With RPBE, we obtain for atomic Cl/Rh(111), clean surface (areal density of adsorbates: 1.01 nm⁻²) a shortest adsorbate–surface Cl–Rh distance of 2.46 angstrom.